DFT results

Compound  Space group  System  Functional  Calculated E$_{g}$ [eV]
ScIn2AlO6  R3  at 15 GPa  HSE  5.0
HfO$_{6}$SnSr$_{2}$  I4/m  -  HSE06@PBE  6.0